Compound & Case & Theory & Remark & Total electron-impact ionization cross section at 50 eV [Å²] & Total electron-impact ionization cross section at 70 eV [Å²] & Total electron-impact ionization cross section at 100 eV [Å²] & Total electron-impact ionization cross section at 200 eV [Å²] & Total electron-impact ionization cross section at 500 eV [Å²] & Total electron-impact ionization cross section at 1000 eV [Å²] \\
\hline
gaseous Mg(iPr-amd)2 & name: bis(N,N'-diisopropylacetamidinato)magnesium & binary-encounter-Bethe (BEB) theory on G0W0 levels//ωB97X-D3(BJ) & not checked against measurements & 55.7 & 58.6 & 56.7 & 44.6 & 25.9 & 15.7 \\
gaseous Se(NEtMe)2 & name: bis(ethylmethylamido)selenium & binary-encounter-Bethe (BEB) theory on Hartree-Fock orbitals with an ωB97M-V threshold & not checked against measurements & 23.1 & 24.5 & 23.8 & 18.8 & 11.0 & 6.62 \\